DFT results

When an In atom (with a share of the trapped electrons; neighbours O at 2.09, 2.10, 2.30 and 2.31 Å; nearest metal In at 2.74 Å; 2.71 Å from the defect) at interstitial H (charge -1; as a hydroxyl; nearest metals Zn at 2.5 Å, In at 2.7 Å, In at 2.7 Å, Zn at 3.1 Å and In at 3.3 Å) in amorphous InGaZnO4 of low density (5.24 g/cm³) is calculated with LAK ΔSCF on r2SCAN geometries (remark: not checked against measurements; a learned potential made the glass; it may ionize in a larger cell; metals trap two of the electrons, and in HSE06 such forms are almost never as stable as charge +1; includes a lasting rearrangement of the glass; without the cell's charged background, about 0.2 eV higher per unit of positive charge), the core-level In 3d binding-energy shift (relative to its element's mean in the defect-free film) is -0.92 eV.
We ran r2SCAN ΔSCF on an In atom (with a share of the trapped electrons; neighbours O at 2.13, 2.25, 2.43 and 2.45 Å; nearest metal Zn at 2.62 Å; 3.02 Å from the defect) at interstitial H (charge -1; as a hydroxyl; nearest metals Ga at 2.4 Å, Zn at 2.5 Å, Zn at 2.5 Å, Ga at 2.8 Å and In at 3.0 Å) in amorphous In-Ga-Zn oxide (In:Ga:Zn = 1:4:1) (remark: not checked against measurements; a learned potential made the glass; it may ionize in a larger cell; metals trap two of the electrons, and in HSE06 such forms are almost never as stable as charge +1; without the cell's charged background, about 0.2 eV higher per unit of positive charge) and found that its core-level In 3d binding-energy shift (relative to its element's mean in the defect-free film) is -0.88 eV.
We ran LAK ΔSCF on r2SCAN geometries on an In atom (neighbours O at 2.08, 2.13, 2.31, 2.40 and 2.61 Å; H at 1.81 Å; nearest metal In at 3.22 Å; 1.81 Å from the defect) at an O vacancy holding one H (charge +1; as H on metal; the missing O was bonded to 3 In; nearest metals In at 1.9 Å, In at 2.3 Å, In at 2.4 Å, In at 3.4 Å and In at 4.0 Å) in amorphous In2O3 (remark: not checked against measurements; a learned potential made the glass; without the cell's charged background, about 0.2 eV higher per unit of positive charge) and found that its core-level In 3d binding-energy shift (relative to its element's mean in the defect-free film) is 0.46 eV.
We ran r2SCAN ΔSCF on an In atom (with a share of the trapped electrons; neighbours O at 2.15, 2.16 and 2.24 Å; nearest metal In at 2.87 Å; 3.95 Å from the defect) at interstitial H (charge -1; as a hydroxyl; nearest metals Zn at 2.5 Å, Zn at 2.6 Å, Ga at 2.9 Å, In at 3.4 Å and Ga at 3.5 Å) in amorphous InGaZnO_x (In/Ga/Zn molar ratio 1/1/2) (remark: not checked against measurements; a learned potential made the glass; metals trap two of the electrons, and in HSE06 such forms are almost never as stable as charge +1; without the cell's charged background, about 0.2 eV higher per unit of positive charge) and found that its core-level In 3d binding-energy shift (relative to its element's mean in the defect-free film) is -0.29 eV.
When an In atom (neighbours O at 2.08, 2.16, 2.22, 2.24 and 2.31 Å; H at 1.96 Å; nearest metal In at 3.04 Å; 1.96 Å from the defect) at an O vacancy holding one H (charge +1; as H on metal; the missing O was bonded to 3 In and 1 Ga; nearest metals In at 2.0 Å, In at 2.2 Å, In at 2.3 Å, Ga at 2.9 Å and In at 3.7 Å) in amorphous indium-gallium oxide (3:1 In:Ga) is calculated with LAK ΔSCF on r2SCAN geometries (remark: not checked against measurements; a learned potential made the glass; without the cell's charged background, about 0.2 eV higher per unit of positive charge), the core-level In 3d binding-energy shift (relative to its element's mean in the defect-free film) is 0.14 eV.
We ran r2SCAN ΔSCF on HSE06 geometries on an In atom (bonded to 4 O at 2.12 to 2.36 Å and 1 Si at 2.65 Å; 1.9 Å from the defect's centre; 1.1 Å into the amorphous InGaZnO4 from the interface) at an O vacancy (charge 0; 0.4 Å into the amorphous SiO2 from the interface) in a stack of amorphous SiO2 on amorphous InGaZnO4 (model 2) (remark: atoms' shifts narrowly missed their lab check; one small model of the interface; includes a wider rearrangement of the stack) and found that its core-level In 3d binding-energy shift (relative to the mean line inside the amorphous InGaZnO4 without the defect) is -0.02 eV.
We ran LAK ΔSCF on r2SCAN geometries on an In atom (neighbours O at 2.04, 2.10, 2.12 and 2.23 Å; H at 1.77 Å; nearest metal Zn at 2.99 Å; 1.77 Å from the defect) at an O vacancy holding one H (charge +1; as H on metal; the missing O was bonded to 4 In; nearest metals In at 2.0 Å, In at 2.3 Å, In at 2.4 Å, In at 2.4 Å and In at 3.4 Å) in amorphous InGaZnO_x (In/Ga/Zn molar ratio 3/1/2) (remark: not checked against measurements; a learned potential made the glass; the structure isn't a minimum in HSE06; includes a lasting rearrangement of the glass; without the cell's charged background, about 0.2 eV higher per unit of positive charge) and found that its core-level In 3d binding-energy shift (relative to its element's mean in the defect-free film) is 0.11 eV.
We ran HSE06 ΔSCF on r2SCAN geometries on an In atom (with a share of the trapped electrons; neighbours O at 2.06, 2.11 and 2.17 Å; nearest metal In at 2.70 Å; 5.11 Å from the defect) at interstitial H (charge -1; as a hydroxyl; nearest metals In at 2.6 Å, In at 2.7 Å, Ga at 2.8 Å, In at 2.8 Å and In at 3.0 Å) in amorphous indium-gallium oxide (1:1 In:Ga) (remark: not checked against measurements; a learned potential made the glass; the structure isn't a minimum in HSE06; metals trap two of the electrons, and in HSE06 such forms are almost never as stable as charge +1; includes a lasting rearrangement of the glass; without the cell's charged background, about 0.2 eV higher per unit of positive charge) and found that its core-level In 3d binding-energy shift (relative to its element's mean in the defect-free film) is -1.05 eV.
When an In atom (with a share of the trapped electrons; neighbours O at 2.14, 2.20, 2.25, 2.26 and 2.27 Å; nearest metal Ga at 2.81 Å; 2.0 Å from the defect) at an O vacancy holding one H (charge -1; as H on metal; the missing O was bonded to 1 In, 2 Ga and 1 Zn; nearest metals Ga at 1.8 Å, In at 2.0 Å, In at 2.2 Å, Zn at 2.5 Å and In at 3.2 Å) in amorphous InGaZnO_x (In/Ga/Zn molar ratio 1/2/1) is calculated with r2SCAN ΔSCF (remark: not checked against measurements; a learned potential made the glass; the structure isn't a minimum in HSE06; metals trap two of the electrons, and in HSE06 such forms are almost never as stable as charge +1; without the cell's charged background, about 0.2 eV higher per unit of positive charge), the core-level In 3d binding-energy shift (relative to its element's mean in the defect-free film) is -0.48 eV.
We ran LAK ΔSCF on r2SCAN geometries on an In atom (neighbours O at 2.05, 2.05, 2.11, 2.28 and 2.31 Å; nearest metal Zn at 3.06 Å; 2.58 Å from the defect) at an O vacancy (charge +2; the missing O was bonded to 2 In and 1 Zn; nearest metals In at 2.1 Å, Zn at 2.2 Å, In at 2.6 Å, In at 3.3 Å and In at 3.4 Å) in amorphous In-Ga-Zn oxide (In:Ga:Zn = 10:1:1) (remark: not checked against measurements; a learned potential made the glass; without the cell's charged background, about 0.2 eV higher per unit of positive charge) and found that its core-level In 3d binding-energy shift (relative to its element's mean in the defect-free film) is 0.16 eV.
When a nearest-neighbor H_i–V_P pair in zincblende indium phosphide [F-43m, No. 216] (charge +2, atom: In with 1 H at 1.86 Å and 3 P at 2.56 Å, 1.9 Å from the defect) is calculated with PBEsol ΔSCF on r2SCAN geometries (remark: such values missed their lab check, which had only other elements; one k-point can split like atoms by about 0.3 eV), the core-level In 3d binding-energy shift (relative to the perfect crystal) is 0.49 eV.
When an In atom (bonded to 4 As at 2.62 to 2.63 Å; 2.2 Å into the In0.5Ga0.5As from the interface) in a stack of In0.5Ga0.5As coherently grown on (001)-oriented InP is calculated with r2SCAN ΔSCF on HSE06 geometries (remark: atoms' shifts narrowly missed their lab check; one small model of the interface; the alloy is an ordered stand-in), the core-level In 3d binding-energy shift (relative to the mean line inside the In0.5Ga0.5As) is 0.03 eV.
We ran r2SCAN ΔSCF on an In atom (with a share of the trapped electrons; neighbours O at 2.13, 2.15 and 2.25 Å; nearest metal Zn at 2.82 Å; 5.15 Å from the defect) at an O vacancy holding one H (charge -1; as H on metal; the missing O was bonded to 2 In and 1 Zn; nearest metals In at 1.9 Å, Zn at 2.1 Å, In at 2.2 Å, In at 3.2 Å and Zn at 3.6 Å) in amorphous indium-zinc oxide (1:1 In:Zn) (remark: not checked against measurements; a learned potential made the glass; the structure isn't a minimum in HSE06; it may ionize in a larger cell; metals trap two of the electrons, and in HSE06 such forms are almost never as stable as charge +1; without the cell's charged background, about 0.2 eV higher per unit of positive charge) and found that its core-level In 3d binding-energy shift (relative to its element's mean in the defect-free film) is -0.55 eV.
When an In atom (with a share of the trapped electrons; neighbours O at 2.13, 2.18, 2.19 and 2.32 Å; nearest metal In at 2.72 Å; 3.2 Å from the defect) at interstitial H (charge -1; as a hydroxyl; nearest metals Zn at 2.4 Å, Ga at 2.5 Å, Zn at 3.0 Å, In at 3.2 Å and Ga at 3.3 Å) in amorphous InGaZnO_x (In/Ga/Zn molar ratio 4/2/3) is calculated with LAK ΔSCF on r2SCAN geometries (remark: not checked against measurements; a learned potential made the glass; it may ionize in a larger cell; metals trap two of the electrons, and in HSE06 such forms are almost never as stable as charge +1; includes a lasting rearrangement of the glass; without the cell's charged background, about 0.2 eV higher per unit of positive charge), the core-level In 3d binding-energy shift (relative to its element's mean in the defect-free film) is -0.49 eV.
When the metal atom (of those within 4 Å) whose 1s level changes most at an O vacancy (charge +2) in amorphous InGaZnO_x (In/Ga/Zn molar ratio 3/1/1) is calculated with LAK ΔSCF on r2SCAN geometries (remark: not checked against measurements; a learned potential made the glass; without the cell's charged background, about 0.2 eV higher per unit of positive charge; some sites aren't minima in HSE06; some sites include a lasting rearrangement of the glass), the core-level In 3d binding-energy shift (relative to its element's mean in the defect-free film, mean over 10 sites where that is In) is 0.40 eV, the core-level In 3d binding-energy shift (relative to its element's mean in the defect-free film, lowest of 10 sites where that is In) is 0.04 eV, the core-level In 3d binding-energy shift (relative to its element's mean in the defect-free film, highest of 10 sites where that is In) is 0.80 eV, the core-level In 3d binding-energy shift (relative to its element's mean in the defect-free film, mean over the 3 sites where it's bonded to 4 O) is 0.62 eV and the core-level In 3d binding-energy shift (relative to its element's mean in the defect-free film, mean over the 7 sites where it's bonded to 5 O) is 0.30 eV.
When an In atom (with a share of the trapped electrons; neighbours O at 2.14, 2.26, 2.27 and 2.40 Å; nearest metal In at 2.94 Å; 3.17 Å from the defect) at interstitial H (charge -1; as a hydroxyl; nearest metals In at 2.6 Å, Zn at 2.7 Å, In at 2.7 Å, In at 2.7 Å and Zn at 2.8 Å) in amorphous indium-zinc oxide (2:1 In:Zn) is calculated with LAK ΔSCF on r2SCAN geometries (remark: not checked against measurements; a learned potential made the glass; it may ionize in a larger cell; metals trap two of the electrons, and in HSE06 such forms are almost never as stable as charge +1; without the cell's charged background, about 0.2 eV higher per unit of positive charge), the core-level In 3d binding-energy shift (relative to its element's mean in the defect-free film) is -0.54 eV.
We ran LAK ΔSCF on r2SCAN geometries on an In atom (with a share of the trapped electrons; neighbours O at 2.23, 2.37, 2.50 and 2.50 Å; nearest metal Zn at 2.98 Å; 2.7 Å from the defect) at interstitial H (charge -1; as a hydroxyl; nearest metals Zn at 2.5 Å, In at 2.7 Å, Ga at 2.8 Å, In at 2.8 Å and In at 3.0 Å) in amorphous InGaZnO_x (In/Ga/Zn molar ratio 1/3/2) (remark: not checked against measurements; a learned potential made the glass; metals trap two of the electrons, and in HSE06 such forms are almost never as stable as charge +1; includes a lasting rearrangement of the glass; without the cell's charged background, about 0.2 eV higher per unit of positive charge) and found that its core-level In 3d binding-energy shift (relative to its element's mean in the defect-free film) is -0.23 eV.
When an In atom (with a share of the trapped electrons; neighbours O at 2.11, 2.15 and 2.20 Å; nearest metal In at 2.80 Å; 2.22 Å from the defect) at an O vacancy holding one H (charge -1; as H on metal; the missing O was bonded to 2 In and 2 Ga; nearest metals Ga at 2.0 Å, In at 2.1 Å, In at 2.2 Å, Ga at 2.2 Å and In at 3.5 Å) in amorphous InGaZnO_x (In/Ga/Zn molar ratio 3/2/1) is calculated with LAK ΔSCF on r2SCAN geometries (remark: not checked against measurements; a learned potential made the glass; metals trap two of the electrons, and in HSE06 such forms are almost never as stable as charge +1; without the cell's charged background, about 0.2 eV higher per unit of positive charge), the core-level In 3d binding-energy shift (relative to its element's mean in the defect-free film) is -0.43 eV.
We ran LAK ΔSCF on r2SCAN geometries on an In atom (neighbours O at 2.05, 2.11, 2.16, 2.17 and 2.18 Å; nearest metal Zn at 3.06 Å; 2.52 Å from the defect) at interstitial H (charge +1; as a hydroxyl; nearest metals In at 2.5 Å, Ga at 2.7 Å, In at 2.7 Å, In at 2.8 Å and In at 3.1 Å) in amorphous InGaZnO_x (In/Ga/Zn molar ratio 2/1/1) (remark: not checked against measurements; a learned potential made the glass; without the cell's charged background, about 0.2 eV higher per unit of positive charge) and found that its core-level In 3d binding-energy shift (relative to its element's mean in the defect-free film) is 0.56 eV.
We ran HSE06 ΔSCF on r2SCAN geometries on an In atom (neighbours O at 2.06, 2.14, 2.14, 2.25 and 2.27 Å; H at 1.95 Å; nearest metal In at 3.20 Å; 1.95 Å from the defect) at an O vacancy holding two H (charge 0; as two H on metals; the missing O was bonded to 3 In and 1 Zn; nearest metals In at 2.1 Å, In at 2.1 Å, In at 2.1 Å, In at 3.3 Å and In at 3.8 Å) in amorphous InGaZnO_x (In/Ga/Zn molar ratio 4/1/1) (remark: not checked against measurements; a learned potential made the glass; includes a lasting rearrangement of the glass) and found that its core-level In 3d binding-energy shift (relative to its element's mean in the defect-free film) is -0.58 eV.